Cu3MoS4 (P-43m, no. 215) | PBEsol | elastic stiffness constant C44: 18.47 GPa | largest local magnetic moment (spin contribution): 0.243 μ_B | VRH Poisson's ratio: 0.303 | v_L (polycrystal): 3.759 km/s | transverse sound velocity v_t of the polycrystalline aggregate: 1.997 km/s | elastic Debye temperature θ_D: 247.7 K
germanium carbide (P3m1, no. 156) | PBEsol | computed bandgap energy: 1.8 eV
SrGeH6 (Fm-3m) | r²SCAN-L | formation enthalpy: 0.0 eV per atom
Se4Sn2Te2W (P3m1, no. 156) | r²SCAN+rVV10 | V/N: 26 Å3/atom